Simulation summary

aqueous cleavage of the Si-N bond of Si(OH)3-NH2 (a cluster model of silicon nitride) by water (helped by acetic acid), 3 further explicit waters, etchant at 1 mol/L, an alternative to the lowest path found, associative path by ωB97M-V/C-PCM//B3LYP-D4 (remark: this method missed its lab check; ωB97M-V's Si-N barriers are far below those from measured etch rates) => Gibbs free energy barrier at 25 °C (largest rise from the reactants or any preceding minimum) 21.2 kJ/mol
silicon-doped R3m InGaZnO₄ with a dopant concentration of 1.4×10²¹ cm⁻³ (11.1% of the zinc sites), crystal with Ga and Zn in separate layers, periodic array of neutral dopants, at the undoped r2SCAN lattice, no spin-orbit coupling by LAK on r2SCAN geometries (remark: the same calculation in HSE06 missed its lab check) => computed Δ(EC − EV) of the pristine host with the same density n of jellium-compensated electrons 0.033 eV, optical band gap widening (undoped host, same electron concentration, jellium background) 1.894 eV, Drude effective mass of the pure host with as many conduction electrons on a homogeneous positive background 0.623 m_0, bare plasma frequency ωp of the dopant-free host with equally many electrons in jellium 2.46 eV
Al₂O₃-covered, indium-terminated InP(001), Al atom (bonded to 4 O at 1.71 to 1.80 Å; 1.5 Å into the amorphous Al2O3 from the interface) in a stack by HSE06 ΔSCF (remark: atoms' shifts narrowly missed their lab check; one small model of the interface; the frozen core made Al's shifts 12% off in test molecules) => Al 2p CLS vs. mean BE inside a-Al₂O₃ -0.59 eV
monoclinic PdBi (space group P2₁/c), r2SCAN structure, axes a < c < b by r2SCAN + Boltzmann transport with a constant mean free path (remark: this method missed its lab check; the bands' parts of the mean Hall coefficient nearly cancel, so unequal scattering could change even its sign) => 295 K ordinary Hall coeff. (low field, avg. over directions, − for electrons, + for holes) 0.339 ×10⁻¹⁰ m³/C
the gas-phase reaction [MoEt5]2 → 2 MoEt5 by ωB97M-V//PBE0-D3(BJ) (remark: not checked against measurements; a ground state's spin is unsure; the dimer is a loose pair) => ΔH_298K of dissociation 25.2 kJ/mol, ΔrG (298 K, 1 bar) -32 kJ/mol, ΔrG (500 K, 1 bar) -75 kJ/mol, ΔrG (700 K, 1 bar) -117 kJ/mol
H₂PO₄⁻-mediated Mo–O bond scission in the MoO₃ model cluster MoO₂(OH)-OMoO₂OH in water, 3 further explicit waters, etchant at 1 mol/L, a path on which the metal first binds the new group by ωB97M-V/C-PCM//B3LYP-D4 (remark: this method missed its lab check; the vibrations don't confirm a saddle; the metal has fewer neighbors than in many solids, so may react far more easily than its film; the metal may hold too few waters; ωB97M-V's barriers on metals are below measured ones; forms with a further bridge, which can be much lower, were left out) => Gibbs free energy barrier at 25 °C (largest rise from the reactants or any preceding minimum) 39.9 kJ/mol, log10 of the pseudo-first-order Eyring rate constant per bond in s⁻¹ at 25 °C and 1 mol/L etchant 5.8
low-density amorphous InGaZnO₄ (5.24 g/cm³), O atom (neighbours Ga at 1.81 Å (which has 4 O), Ga at 1.87 Å (4 O), In at 2.23 Å (6 O)), defect-free, quenched sample 3 by HSE06 ΔSCF on r2SCAN geometries (remark: not checked against measurements; a learned potential made the glass) => O 1s core-level shift (CLS) from the mean O binding energy in the pristine film 0.18 eV
atomic O adsorbed on fluorinated bixbyite Y2O3(111), with 9.3 F per nm², coverage 0.52 per nm² by r2SCAN+rVV10 (remark: one of several forms of this termination) => adsorbate net charge from Bader analysis -0.64 e, ΔE_vac on adsorption 0.13 eV, modulus of the adsorbate's Hirshfeld-projected spin magnetic moment 0.00 μ_B
a single W adatom on W(110) with Ti in a quarter of its top layer by RPBE (remark: the same calculation in r2SCAN+rVV10 missed its lab check on metal adatoms; the added element's arrangement is assumed) => Eb of the adatom relative to the free atom (negative = bound) -6.463 eV
an O vacancy with added 2 H near the interface of amorphous Al2O3 on bixbyite In2O3(001), 5.2 Å into the amorphous Al2O3 from interface 1 by r²SCAN (remark: one site in one model; a nearby site is lower; a lower state of another sort isn't counted; a lower structure may be missing; the passivant doesn't stay bonded at the defect; includes a wider rearrangement of the stack; not checked against measurements) => binding energy (positive if bound) relative to 2 free H atoms (Fermi level at the VBM of bixbyite In2O3) 9.88 eV, binding energy (positive if bound) relative to 2 free H atoms (Fermi level at mid-gap of bixbyite In2O3) 8.21 eV
AlCl₃ on bare C-type (bixbyite) In₂O₃(111), coverage 0.56 per nm², intact by r2SCAN+rVV10 => adsorbate net charge from Bader analysis 0.05 e, ΔE_vac on adsorption 0.69 eV
reaction 13 Al(CH3CH(CH2)CH3)3(g) + 3 TiF4(g) → Ti3Al(s) + 12 Al(CH3CH(CH2)CH3)2F(g) + 15/2 CH3CH(CH3)CH3(g) + 15/2 CH3C(CH2)CH3(g) by r2SCAN+rVV10//rev-vdW-DF2 (remark: this method missed its lab check, putting depositions too far uphill) => reaction energy from total electronic energies -0.42 eV, reaction free energy at 200 °C with each gas at 1 bar -9.57 eV, reaction free energy at 300 °C with each gas at 1 bar -11.41 eV, reaction free energy at 400 °C with each gas at 1 bar -13.21 eV
P21/c HfO₂ with 6.25% of the cations replaced by Al and 6.25% by Ta, clamped to the polar phase's (001) plane at +2% biaxial strain, in its own lowest orientation, one quasi-random Hf28Al2Ta2O64 cell by r²SCAN (remark: not checked against measurements) => shortest axis of the pseudocubic unit cell 5.086 Å, middle pseudocubic lattice parameter 5.091 Å, longest edge of the pseudocubic cell 5.362 Å
orthorhombic TiSi₂ (space group Fddd), 0.2 at.% excess Ti, with a the shortest axis and c the longest by r2SCAN + transition-state theory with r2SCAN vibrations (remark: this method missed its lab check on diffusion in compounds; leaves out a mechanism that could be faster; a lower path may exist) => diffusion activation energy Q of Si along [010] for net transport, not tracer diffusion, at 300 °C 2.07 eV, log₁₀(Db / cm² s⁻¹) for net Si transport at 100 °C (non-tracer) -29.6, log₁₀(Db / cm² s⁻¹) for net Si transport at 300 °C (non-tracer) -19.8, log₁₀(Db / cm² s⁻¹) for net Si transport at 400 °C (non-tracer) -17.1, Arrhenius prefactor for net Si transport diffusivity (not tracer diffusivity) along b 0.03 cm²/s, b-axis diffusion activation volume of Si for net transport, not tracer diffusion 1.04 atomic volumes
a-InGaZnO (In:Ga:Zn = 2:1:3), O atom (bonded to 2 In and 1 Ga at 1.87 to 2.15 Å), defect-free, quenched sample 1 by r²SCAN (remark: such values missed their lab check; a learned potential made the glass) => NQCC C_Q for ¹⁷O 4.20 MHz, EFG asymmetry parameter η 0.27
gaseous NiF2⁻, doublet, anion of: nickel difluoride by ωB97X-D3(BJ) => Ni–F interatomic distance (central atom to ligand) 1.812 Å, F–Ni–F interatomic angle 180 degrees
polar Pca2₁ phase of ZrO₂ with 6.25 cat.% In and compensating vacancies on 1.56% of O sites, (001) film at +2% biaxial strain, one quasi-random Zr30In2O63 cell by r2SCAN+rVV10 => Bader charge of In (average) 1.99 e, Bader charge of Zr (average) 2.69 e, Bader charge of O (average) -1.34 e
clean Ru(0001), reaction HfCp(OMe)3 → Hf(C5H5)(OMe)2* + OMe* (HfCp(OMe)3 = (cyclopentadienyl)trimethoxohafnium) at a full inhibitor layer of butanethiol (bound by BuSH → C4H9S* + ½ H2; 5.7 per nm²), less one molecule per cell,, 1.57 nm² cell, gas at 10 Pa by transition-state theory on rev-vdW-DF2//r2SCAN+rVV10 (remark: not checked against measurements; from a constrained structure, not a true saddle; the final products' energy is unknown; with estimated vibrations) => base-10 logarithm of the per-site net rate in s⁻¹ at 150 °C, assuming no competing reactions -43.3, base-10 logarithm of the per-site net rate in s⁻¹ at 250 °C, assuming no competing reactions -36.0, base-10 logarithm of the per-site net rate in s⁻¹ at 350 °C, assuming no competing reactions -31.1
gas-phase reaction SiCl3(NHMe) → SiHCl3 + HN=CH2 by ωB97M-V//PBE0-D3(BJ) in PySCF (remark: not checked against measurements) => enthalpy of activation at 298 K (one step) 334.3 kJ/mol
anion-substituted WZ Al₀.₆₇Sc₀.₃₃N ([P] = 4.17% of anions), stress-free, one quasi-random Al32Sc16P2N46 cell, single domain by r2SCAN+rVV10 (remark: not checked against measurements) => piezoelectric stress coefficient e33 2.13 C/m², piezoelectric stress coefficient e31 -0.63 C/m², piezoelectric stress coefficient e15 -0.24 C/m², e31,f -1.74 C/m²
gaseous BrO2, name: bromine dioxide by ωB97M-V//ωB97X-D3(BJ) => O 2p character of the excess-electron orbital in the relaxed anion 64 %, Br 4p character of the excess-electron orbital in the relaxed anion 33 %, root-mean-square radius of the excess electron's orbital at the optimized anion geometry 1.6 Å
unimolecular decomposition of GaFBr₂(g) to GaFBr(g) and Br(g) by PBE0-D3(BJ)//ωB97X-D3(BJ) (remark: not checked against measurements) => bond dissociation energy at 0 K 3.48 eV
AlN (0001) face bearing NH₃ on one in four first-layer Al atoms and NH₂ on all the others, once F has displaced 3.0 NH₂/nm², removal of one surface atom as AlF3(g), 1.00 nm² cell by r2SCAN+rVV10 (remark: not checked against measurements; an upper bound; the polar slab has an unscreened field) => lowest-energy removal cost among the sites examined, any ligands taken off the surface 8.96 eV
tetragonal-phase ZrO₂ with space group P42/nmc, clamped to the polar phase's (111) plane at -2% biaxial strain, in its own lowest orientation by r²SCAN (remark: the same calculation in r2SCAN+rVV10 missed its lab check) => total energy relative to the ferroelectric orthorhombic (Pca2_1) film 10.9 meV per formula unit